DFT results

When orthorhombic CuMgPtO4 (space group Imma) is calculated with HSE06, the theoretical smallest direct band-gap energy Eg,dir is 3.23 eV and the theoretical fundamental gap including spin–orbit effects is 3.14 eV.
We ran HSE06 on Cu2CdCl4 (space group P-42m) and found that its theoretical smallest direct band-gap energy Eg,dir is 2.47 eV and its theoretical fundamental gap including spin–orbit effects is 2.42 eV.
We ran HSE06 on monoclinic Na2Ba3(CN2)4 (space group P21/c) and found that its theoretical smallest direct band-gap energy Eg,dir is 4.57 eV and its theoretical fundamental gap including spin–orbit effects is 4.58 eV.
We ran HSE06 on SrY2S4 (space group I-42d) and found that its theoretical smallest direct band-gap energy Eg,dir is 3.14 eV and its theoretical fundamental gap including spin–orbit effects is 3.10 eV. In experiments on SrY2S4 (orthorhombic, Pnma), the band gap is 3.1 eV.
We ran HSE06 on monoclinic C9H18N2O3S (space group P21) and found that its theoretical smallest direct band-gap energy Eg,dir is 6.30 eV and its theoretical fundamental gap including spin–orbit effects is 6.26 eV.
When tetragonal KNbO3 is calculated with HSE06, the theoretical smallest direct band-gap energy Eg,dir is 3.83 eV and the theoretical fundamental gap including spin–orbit effects is 2.90 eV.
When C8H18BrLiN2O4 (space group Fdd2) is calculated with HSE06, the theoretical smallest direct band-gap energy Eg,dir is 5.88 eV, the theoretical fundamental gap including spin–orbit effects is 5.74 eV and the theoretical minimum direct band gap with spin-orbit coupling is 5.74 eV.
When rhombohedral Ca3SiO5 (space group R3m) is calculated with HSE06, the theoretical smallest direct band-gap energy Eg,dir is 5.29 eV and the theoretical fundamental gap including spin–orbit effects is 5.29 eV.